According to r2SCAN+D3(BJ), PtTe (space group R-3m) (-3.6% biaxial strain in the (10-10) plane, other dimensions held) has a mean NN distance of 2.566 Å, a minimum first-shell coordination distance d_min of Pt of 2.566 Å and a largest Pt–ligand distance in the first coordination shell of 2.702 Å.
According to DFT (PBEsol), Ba2Sn3 (space group Immm) (+1.6% biaxial strain in the (010) plane, other dimensions held) has a mean NN distance of 3.281 Å, a minimum first-shell coordination distance d_min of Ba of 3.624 Å and a largest Ba–ligand distance in the first coordination shell of 4.328 Å.
According to DFT (PBEsol), CMo₂N₂Ti (space group P3̄m1) (in the unit cell of TiNb₂CN₂) has a mean NN distance of 2.163 Å and an average Mo-site bond length (6 nearest neighbors) of 2.199 Å.
At the DFT (PBE) level, scandium aluminate (ScAlO₃) (space group R32) (under uniaxial strain of +2.4% in the [0001] direction, other dimensions fixed) shows a mean NN distance of 1.990 Å, a minimum first-shell coordination distance d_min of Sc of 2.039 Å and a largest Sc–ligand distance in the first coordination shell of 2.228 Å.
According to DFT (PBE), ordered Ga₀.₅Al₀.₅N (space group P3m1) (under uniaxial strain of +2% in the [11̄00] direction, other dimensions fixed) has a mean NN distance of 1.934 Å, a minimum first-shell coordination distance d_min of Al of 1.915 Å and a largest Al–ligand distance in the first coordination shell of 1.945 Å.
At the DFT (PBEsol) level, O₆PtSnY₂ (space group R3̄) (in the unit cell of La₂PtSnO₆) shows a mean NN distance of 2.143 Å and an average Y-site bond length (3 nearest neighbors) of 2.261 Å.
According to DFT (PBE), barium tetrafluorostannate (BaSnF₄) (space group P2₁) (in the unit cell of PbSnF₄) (remark: doubtful) has a mean NN distance of 2.296 Å.
At the DFT (PBE) level, Cu₂LaO₄Sc (space group C2/m) (in the unit cell of LaYCu₂O₄) shows a mean NN distance of 1.966 Å and an average Sc-site bond length (6 nearest neighbors) of 2.252 Å.
According to DFT (PBE), rock-salt zirconium nitride (space group Fm3̄m) (remark: doubtful) has a mean NN distance of 2.300 Å.
At the DFT (PBE) level, a 2D form of CGePbTe (isotropic in-plane strain of -1%) shows a mean NN distance of 2.279 Å, a vertical distance between the top and bottom atoms of 5.708 Å, a minimum first-shell coordination distance d_min of Pb of 2.428 Å and a largest Pb–ligand distance in the first coordination shell of 2.428 Å.
According to PBE+D3(BJ), ordered W₀.₇₅Mo₀.₂₅S₂ (space group P6̄m2) (-2.25% (0001) biaxial strain, out-of-plane dimension fixed) has a mean NN distance of 2.391 Å, a minimum first-shell coordination distance d_min of S of 2.385 Å and a largest S–ligand distance in the first coordination shell of 2.393 Å.
At the DFT (PBEsol) level, Ta5Hf3C8 (space group R-3m) (on the lattice of Ta5Nb3C8) shows a mean NN distance of 2.212 Å and an average Hf-site bond length (6 nearest neighbors) of 2.253 Å.
At the DFT (PBEsol) level, CaO₆SrTi₂ (space group P4/mmm) (in the unit cell of CaSrZr₂O₆) shows a mean NN distance of 2.217 Å and an average Ti-site bond length (6 nearest neighbors) of 2.059 Å.
According to DFT (PBE), Ge₂HfO₈Zr (space group Pm) (in the unit cell of HfZrTi₂O₈) has a mean NN distance of 1.895 Å and an average Ge-site bond length (5 nearest neighbors) of 1.880 Å.
At the DFT (PBEsol) level, AlCuRh (space group Pmmm) (in the unit cell of CoCuAl) shows a mean NN distance of 2.369 Å and an average Rh-site bond length (10 nearest neighbors) of 2.571 Å.
At the DFT (PBEsol) level, ordered TaAs₀.₅P₀.₅ (space group Imm2) (+1.6% (100) biaxial strain, out-of-plane dimension fixed) shows a mean NN distance of 2.560 Å, a minimum first-shell coordination distance d_min of Ta of 2.530 Å and a largest Ta–ligand distance in the first coordination shell of 2.631 Å.
According to DFT (PBEsol), ordered Si₀.₅Ge₂.₅N₄ (space group R3̄m) (+4.5% shear, axes [112̄0] and [11̄00]) has a mean NN distance of 1.913 Å, a minimum first-shell coordination distance d_min of Si of 1.908 Å and a largest Si–ligand distance in the first coordination shell of 1.936 Å.
At the DFT (PBEsol) level, ordered Si₁.₅Ge₁.₅N₄ (space group Cc) (+3.6% shear, axes [001] and [010]) shows a mean NN distance of 1.756 Å, a minimum first-shell coordination distance d_min of Si of 1.706 Å and a largest Si–ligand distance in the first coordination shell of 1.774 Å.
At the DFT (PBEsol) level, CHfOTi (space group R3m) (in the unit cell of TiHfCN) shows a mean NN distance of 2.167 Å and an average O-site bond length (6 nearest neighbors) of 2.266 Å.
At the DFT (PBE) level, Al₃AsGa₃P₅ (space group P1) (+3% shear, axes [100] and [001]) shows a mean NN distance of 2.381 Å, a minimum first-shell coordination distance d_min of P of 2.366 Å and a largest P–ligand distance in the first coordination shell of 2.418 Å.
According to DFT (PBE), a sheet of CdSiSeTe2 (+1% uniaxial strain in its plane, at right angles to a shortest lattice vector, other dimensions held) has a mean NN distance of 2.782 Å, a vertical distance between the top and bottom atoms of 6.839 Å, a minimum first-shell coordination distance d_min of Cd of 2.917 Å and a largest Cd–ligand distance in the first coordination shell of 2.929 Å.
According to DFT (PBE), AlInN₄Sc₂ (space group P2/m) (-3% (010) biaxial strain, out-of-plane dimension fixed) has a mean NN distance of 2.130 Å, a minimum first-shell coordination distance d_min of N of 2.068 Å and a largest N–ligand distance in the first coordination shell of 2.260 Å.
According to r2SCAN meta-GGA, BaO₉Sr₂Zr₃ (space group P4/mmm) (in the unit cell of BaSr₂Ti₃O₉) has a mean NN distance of 2.126 Å and an average Zr-site bond length (6 nearest neighbors) of 1.971 Å.
According to DFT (PBE), Ag₂TmY (space group Fm3̄m) (+1.5% (111) biaxial strain, out-of-plane dimension fixed) has a mean NN distance of 3.158 Å, a minimum first-shell coordination distance d_min of Y of 3.159 Å and a largest Y–ligand distance in the first coordination shell of 3.201 Å.
According to DFT (PBEsol), Ni2GeSi (space group Pmm2) (+3% uniaxial strain along [100], other dimensions held) has a mean NN distance of 2.325 Å, a minimum first-shell coordination distance d_min of Ge of 2.371 Å and a largest Ge–ligand distance in the first coordination shell of 2.804 Å.
At the DFT (PBE) level, CdZnAl4O8 (space group F-43m) (+4.5% uniaxial strain along [110], other dimensions held) shows a mean NN distance of 1.970 Å, a minimum first-shell coordination distance d_min of O of 1.935 Å and a largest O–ligand distance in the first coordination shell of 2.135 Å.
At the r2SCAN meta-GGA level, CN₃Nb₄ (space group Cmmm) (+3% shear, axes [001] and [100]) shows a mean NN distance of 2.165 Å, a minimum first-shell coordination distance d_min of N of 2.188 Å and a largest N–ligand distance in the first coordination shell of 2.344 Å.
At the DFT (PBEsol) level, Ba₂O₉SrZr₃ (space group Amm2) (in the unit cell of Ba₂SrTi₃O₉) shows a mean NN distance of 2.114 Å and an average Zr-site bond length (6 nearest neighbors) of 1.981 Å.
According to DFT (PBEsol), a 2D form of S₂Se₂TaW (isotropic in-plane strain of +0.5%) has a mean NN distance of 2.459 Å, a vertical distance between the top and bottom atoms of 3.224 Å, a minimum first-shell coordination distance d_min of Se of 2.539 Å and a largest Se–ligand distance in the first coordination shell of 2.588 Å.
According to DFT (PBEsol), AuBe (space group R-3m) (remark: doubtful) has a mean NN distance of 2.505 Å.
According to DFT (PBE), a 2D form of InS₃Sc (in the unit cell of ScInSe₃) has a mean NN distance of 2.504 Å, a vertical distance between the top and bottom atoms of 6.042 Å and an average distance from the S site to the atoms in its nearest-neighbour shell of 2.612 Å.
According to DFT (PBE), Ba2BiPbN6 (space group C2/m) (on the lattice of Ba2BiPbO6) has a mean NN distance of 2.338 Å and an average N-site bond length (2 nearest neighbors) of 2.187 Å.